DFT results

crystal & symmetry & case & functional & remark & result \\
\hline
wurtzite cadmium sulfide & #186 & I on the S site & r²SCAN+rVV10 with HSE06 band edges & this method missed its lab check & highest stable charge 1 e; lowest stable charge 0.00 e \\
F replacing O in a stack of amorphous HfO$_2$ and amorphous SiO$_2$ between TiN(001) electrodes, O excess 1.7 nm⁻² & - & 9.0 Å from the electrode's outer plane at interface 2 (with the amorphous SiO2) and 1.8 Å from the boundary between the oxides, in the amorphous SiO2, at a site bonded to 2 Si, 8.6×10¹³ per cm² & DFT-HSE06 & one site in one model; includes a wider rearrangement of the stack; a lone defect's would differ; not checked against measurements & formation energy at the electrode's Fermi level (against F2 molecules and O2 molecules) 1.40 eV \\